intermetallic CaLaPdAg [F-43m] by MACE-MPA-0 (machine-learned potential) → ΔH<sub>f</sub> -0.52 eV per atom